Computed values

Calculations on Ti₅Rh in C2/m, #12 with r²SCAN yield a density ρ of 5.839 g/cm3, an average distance from each atom to its closest neighbor of 2.678 Å, a lattice parameter along the a axis of 10.08 Å, a unit cell dimension b of 3.074 Å, a c-axis length of 6.670 Å and a cell angle beta (conventional cell) of 109.7 degrees.
Calculations on C₄H₁₀Cl₂N₁₀Zn in C2/c, #15 (P = 16 GPa) with HISS yield a theoretical band gap of 6.15 eV.
With HSEsol, we obtain for Ag₈In₂SnPbSb₄ in Cmmm, #65 a theoretical band gap of 0.00 eV.
With rev-vdW-DF2, we obtain for Ga₂B₄N₅P in P3m1, #156 a ΔH_f of -0.48 eV atom⁻¹.
With PBEsol, we obtain for Ti₆Ga₂C in P4/mmm, #123 a DOS within ~0.2 eV of E_F of 1.022 states/eV per atom, a Voigt–Reuss–Hill shear modulus of 81.62 GPa, a Hill Young's modulus E_H of 205.4 GPa, a C11 of 268.5 GPa, a C12 of 81.70 GPa and a C13 of 95.64 GPa.
Calculations on L12 TiPd₃ in Pm-3m, #221 (-3% isotropic strain within the (111) plane) with PBEsol yield a DOS within ~0.2 eV of E_F of 0.511 states/eV per atom, an average Fermi velocity of 2.264 10⁵ m/s, an energy relative to the unstrained structure of 39.03 meV per atom and an average in-plane stress (tensile positive) of -15.33 GPa.
With MS-PBEl, we obtain for Ti₄GaSn in P-6m2, #187 (-0.5% isotropic strain within the (0001) plane) a V/N of 17.0 Å3/atom.
Calculations on TaIrCoCu in F-43m with PBEsol yield a V/N of 13.4 Å3/atom.